DFT results

## Fe3Pt4Ni5 (space group Pmmm)
MACE-MPA-0 (machine-learned potential) results
ΔEf: -0.2 eV/atom

## MgFeTe2 (space group P-4m2)
MACE-MPA-0 (machine-learned potential) results
remark: not the ground state
ΔEf: -0.3 eV/atom

## ordered CuIn0.5Ga0.5O2 (space group P-3m1)
DFT (PBE) results
ΔEf: -1.2 eV/atom

## ZrTiO4 (space group I-4m2)
r2SCAN meta-GGA results
ΔEf: -3.5 eV/atom
lab value: ZrTiO4 (Pbcn): formation enthalpy = -2024.1 kJ/mol (298 K)